Calculations on C12Cl8N4Se2 (space group C2/m) with r²SCAN+D4 yield a volume of 17 Å³/atom.
Calculations on CrRu5Si4 (space group P4/mmm) with optB88-vdW (remark: not the ground state; doubtful: it includes the strain energy of another functional's geometry) yield a formation energy of -0.4 eV/atom.